| Crystal | Case | Method | Remark | Initial-state chemical shift of the Ga 1s binding energy from its mean in the defect-free film [eV] | ΔE_B(Ga 1s, initial state) with respect to the same site in the defect-free cell [eV] |
|---|---|---|---|---|---|
| amorphous Ga2O3 | Ga atom (bonded to 5 O; 3.71 Å from the defect) at interstitial H (charge -1; as a hydroxyl; nearest metals Ga at 2.6 Å, Ga at 2.6 Å, Ga at 2.8 Å, Ga at 2.8 Å and Ga at 2.9 Å) | r²SCAN | not checked against measurements; a learned potential made the glass; metals trap two of the electrons, and in HSE06 such forms are almost never as stable as charge +1; without the cell's charged background, about 0.2 eV higher per unit of positive charge; with the core hole its sign may differ | -0.07 | -0.19 |
| amorphous InGaZnO4 (cooled at 3 K/ps) | Ga atom (bonded to 4 O; 3.55 Å from the defect) at an O vacancy holding one H (charge +1; as H on metal; the missing O was bonded to 3 In and 1 Zn; nearest metals Zn at 2.0 Å, In at 2.0 Å, In at 2.7 Å, In at 3.1 Å and Ga at 3.3 Å) | r²SCAN | not checked against measurements; a learned potential made the glass; without the cell's charged background, about 0.2 eV higher per unit of positive charge; with the core hole its sign may differ | -0.10 | 0.01 |
| amorphous In-Ga-Zn oxide (In:Ga:Zn = 2:3:1) | Ga atom (bonded to 5 O; 3.50 Å from the defect) (the higher in shift of 2 such) at an O vacancy (charge 0; the missing O was bonded to 1 In and 2 Ga; nearest metals Ga at 1.5 Å, Ga at 1.5 Å, In at 2.3 Å, Ga at 2.7 Å and Ga at 3.5 Å) | r²SCAN | not checked against measurements; a learned potential made the glass; with the core hole its sign may differ | 0.05 | -0.07 |
| indium gallium oxide (amorphous, 1 In per 1 Ga) | Ga atom (bonded to 6 O; 3.76 Å from the defect) at an O vacancy (charge 0; the missing O was bonded to 4 In; nearest metals In at 1.7 Å, In at 2.1 Å, In at 2.5 Å, In at 2.6 Å and Ga at 3.8 Å) | r²SCAN | not checked against measurements; a learned potential made the glass; includes a lasting rearrangement of the glass; with the core hole its sign may differ | -0.09 | 0.07 |
| amorphous multicomponent oxide with In, Ga and Zn cations in a mole ratio of 3:1:1 | Ga atom (bonded to 4 O; 3.32 Å from the defect) at an O vacancy holding one H (charge +1; as H on metal; the missing O was bonded to 2 In and 1 Ga; nearest metals Ga at 1.6 Å, In at 2.2 Å, In at 2.6 Å, In at 3.2 Å and In at 3.6 Å) | r²SCAN | not checked against measurements; a learned potential made the glass; without the cell's charged background, about 0.2 eV higher per unit of positive charge; with the core hole its sign may differ | 0.03 | 0.06 |
| indium gallium oxide (amorphous, 1 In per 5 Ga) | Ga atom (bonded to 4 O; 2.82 Å from the defect) at interstitial H (charge +1; as a hydroxyl; nearest metals Ga at 2.4 Å, Ga at 2.5 Å, In at 2.7 Å, Ga at 2.8 Å and Ga at 3.0 Å) | r²SCAN | not checked against measurements; a learned potential made the glass; without the cell's charged background, about 0.2 eV higher per unit of positive charge; with the core hole its sign may differ | 0.18 | -0.01 |
| amorphous multicomponent oxide with In, Ga and Zn cations in a mole ratio of 2:1:1 | Ga atom (bonded to 4 O; 3.45 Å from the defect) at an O vacancy (charge 0; the missing O was bonded to 2 In and 2 Zn; nearest metals In at 1.3 Å, In at 1.8 Å, Zn at 2.3 Å, Zn at 2.7 Å and Ga at 3.5 Å) | r²SCAN | not checked against measurements; a learned potential made the glass; includes a lasting rearrangement of the glass; with the core hole its sign may differ | 0.56 | 0.41 |
| amorphous multicomponent oxide with In, Ga and Zn cations in a mole ratio of 1:3:2 | Ga atom (bonded to 5 O; 3.19 Å from the defect) at interstitial H (charge -1; as H on metal; nearest metals In at 1.8 Å, Ga at 2.7 Å, Ga at 2.7 Å, Zn at 2.8 Å and Zn at 2.9 Å) | r²SCAN | not checked against measurements; a learned potential made the glass; usually not the lowest form at this charge; without the cell's charged background, about 0.2 eV higher per unit of positive charge; with the core hole its sign may differ | 0.07 | 0.00 |